Simulation summary

Calculations on Hf$_\text{Si}$ in beta-Si$_3$N$_4$ [P6$_3$/m] (charge -1, spin 1/2, about Cs symmetry, nucleus: N with 2 Si at 1.65 to 1.68 Å and 1 Hf at 2.00 Å, 2.0 Å from the atom with the most spin, mean of 2 alike) with PBEsol on HSE06 geometries yield a ¹⁴N isotropic hyperfine coupling constant of 6.09 MHz, a ¹⁴N anisotropic hyperfine constant b (A∥ = a + 2b) of 1.10 MHz, a ¹⁴N nuclear quadrupole coupling constant of 1.27 MHz and an integrated spin magnetization in the atom's Voronoi volume of 0.044 electrons. With transition-state theory on optB88-vdW//r2SCAN+rVV10, we obtain for the reaction [C4H9O3P]H* + MoO2Cl2 → [C4H9O3P]MoOCl2(OH)* at a full inhibitor layer of butylphosphonic acid (bound by BuPO3H2 → PC4H10O3* + ½ H2; 5.9 per nm²) on bare Mo(110) surface (supercell area 1.54 nm², p$_{gas}$ = 10 Pa) (remark: not checked against measurements; a higher saddle may lie on the way; the adsorbed precursor is ionized, so this holds only at about one per cell; with estimated vibrations) an Arrhenius parameter E$_a$ for the rate constant from the adsorbed state at 400 °C of 2.99 eV and a log10[k(400 °C)/s⁻¹] for the adsorbed precursor state reacting of -10.9.